First-principles data

Crystal	System	Functional	Remark	Result
a-Al2O3 (7.2 OH/nm²)	reaction O-H* + MoCl5 → O-MoCl4* + HCl at a full inhibitor layer of (dimethylamino)dimethyl(3,3,3-trifluoropropyl)silane (bound by SiMe2(C2H4CF3)(NMe2) + H* → SiC5H10F3* + C2H7N; 1.8 per nm²), surface cell area 1.11 nm², p = 10 Pa	transition-state theory on optB88-vdW//r²SCAN+rVV10	not checked against measurements; an unconfirmed saddle; one patch of a glass that a learned potential made; the slab has a lower form; with estimated vibrations	log10 of the net rate per site in s⁻¹, ignoring competing reactions (250 °C) -4.8; log10 of the net rate per site in s⁻¹, ignoring competing reactions (400 °C) -4.2; log10 of the net rate per site in s⁻¹, ignoring competing reactions (550 °C) -3.8
Cu(111) (clean surface)	reaction SiH2(NEt2)2 → SiH(NEt2)2* + H* (SiH2(NEt2)2 = bis(diethylamino)silane) at a full inhibitor layer of butanethiol (bound by BuSH → C4H9S* + ½ H2; 6.1 per nm²), slab cell with a surface area of 1.48 nm²	optB88-vdW//r²SCAN+rVV10	not checked against measurements; a surface atom is drawn up, over an unknown barrier; from a constrained structure, not a true saddle; its electronic state is in doubt	transition-state energy (relative to the separated reactants) 2.79 eV; activation barrier (from the adsorbed state) 3.49 eV; shift of the transition-state energy by the inhibitor (inhibited less uninhibited surface, each at its best site) 3.87 eV
W(110) (clean surface)	tetrakis(dimethylamido)hafnium adsorbed on a full inhibitor layer of aniline (bound by aniline → C6H6N* + ½ H2; 2.7 per nm²), slab cell with a surface area of 1.48 nm²	transition-state theory on r²SCAN+rVV10	not checked against measurements; with estimated vibrations	Arrhenius activation energy of molecular desorption (250 °C) 0.86 eV; log10 of the prefactor of molecular desorption in s⁻¹ (250 °C) 19.1; log10 of the rate constant of molecular desorption in s⁻¹ (150 °C) 8.8; log10 of the rate constant of molecular desorption in s⁻¹ (250 °C) 10.8; log10 of the rate constant of molecular desorption in s⁻¹ (350 °C) 12.1
dried amorphous SiO2, with strained, exposed Si and 1.4 free OH per nm²	reaction O-H* + HfCl4 → O-HfCl3* + HCl, 1.45 nm² cell, gas at 10 Pa	transition-state theory on HSE06-D3(BJ)//r²SCAN+rVV10	r2SCAN+rVV10 missed its lab check on sticking probabilities; a lower path may exist; one patch of a glass that a learned potential made; the slab has a lower form; with estimated vibrations	log10 of the rate constant of the reaction from the adsorbed state in s⁻¹ (250 °C) 4.4
bare TiN(100)	Mo(CO)6 adsorbed on a full inhibitor layer of 1,3-dimethylimidazol-2-ylidene (bound by IMe → C5H7N2* + ½ H2; 3.4 per nm²), 1.78 nm² cell, gas at 10 Pa	transition-state theory on rev-vdW-DF2//r²SCAN+rVV10	not checked against measurements; its electronic state is in doubt; the adsorbed precursor is ionized, so this holds only at about one per cell; with estimated vibrations	log10 of the equilibrium fractional coverage by the intact molecule, ignoring reactions (250 °C) -6.4
Ru(0001) (clean surface)	reaction TiBr4 → TiBr3* + Br* at a full inhibitor layer of (dimethylamino)trimethylsilane (bound by SiMe3(NMe2) → SiC5H14N* + ½ H2; 1.9 per nm²), less one molecule per cell,, slab cell with a surface area of 1.57 nm²	r²SCAN+rVV10	an unconfirmed saddle; the inhibitors move aside, over an unknown barrier	reacting Ti-Br distance at the transition state 3.27 Å; reacting Ti-Ru distance at the transition state 2.21 Å; reacting Br-Ru distance at the transition state 2.62 Å
a-HfO2 (6.7 OH/nm²)	reaction [CH3S]* + HfCl4 → Cl* + [CH3S]HfCl3 at a full inhibitor layer of methanethiol (bound by MeSH + OH* → CH3S* + H2O; 3.3 per nm²), less one molecule per cell,, surface cell area 1.19 nm², p = 10 Pa	transition-state theory on optB88-vdW//r²SCAN+rVV10	not checked against measurements; from a constrained structure, not a true saddle; one patch of a glass that a learned potential made; the true top may be higher; with estimated vibrations	log10 of the rate constant of the reaction from the adsorbed state in s⁻¹ (250 °C) 5.8; log10 of the reaction probability per collision (250 °C) -0.3
amorphous MoO3 with 4.1 OH per nm² (a model of molybdenum's native oxide), carrying the product of Mo(MeCp)(CO)2(NO) → Mo(MeCp)(CO)(NO)* + CO	reaction Mo(MeCp)(CO)(NO)* + H2 → MoH(CO)(NO)* + MeCpH, slab cell with a surface area of 1.46 nm²	r²SCAN+rVV10	its electronic state is in doubt; one patch of a glass that a learned potential made; the precursor's own reaction is doubtful	length of the new Mo-H bond in the product 1.71 Å